DFT results

Ba2RuO6 (space group Cmcm, no. 63) / r2SCAN / atomic volume: 14.4 Å³/atom
VMnC (space group P4/mmm, no. 123) / r2SCAN / atomic volume: 11.1 Å³/atom
Mn3CoRu4 (space group P63/mmc, no. 194) / r2SCAN / atomic volume: 13.2 Å³/atom
cobalt(III) oxide (space group C2/m, no. 12) / r2SCAN+U / atomic volume: 9.7 Å³/atom